DFT results

RhPBr2 (space group C2/m), temperature: 300 by r2SCAN+rVV10 → lattice thermal conductivity in its best direction at 300 K by the Boltzmann equation in r2SCAN 11.88 W/(m K), mean lattice thermal conductivity with one isotope of each element at 300 K by the Boltzmann equation in r2SCAN 7.19 W/(m K), share of the heat-carrying phonons' scattering that is by four-phonon collisions at 300 K by the Boltzmann equation in r2SCAN 7.0 %, free path beyond which half of the heat is carried at 300 K by the Boltzmann equation in r2SCAN 42.1 nm, lattice thermal conductivity along a at 300 K by the Boltzmann equation in r2SCAN 9.58 W/(m K), lattice thermal conductivity along b at 300 K by the Boltzmann equation in r2SCAN 1.12 W/(m K)
Mg₂PbSiP₄ (space group #82) by r2SCAN → lattice thermal conductivity in its best direction at 300 K by the Boltzmann equation in r2SCAN 12.96 W/(m K)
X2-yttrium monosilicate (space group #15) by r2SCAN → lattice thermal conductivity in its best direction at 300 K by the Boltzmann equation in r2SCAN 3.94 W/(m K)
YSbO₄ (space group #2) by r2SCAN → lattice thermal conductivity in its best direction at 300 K by the Boltzmann equation in r2SCAN 6.45 W/(m K)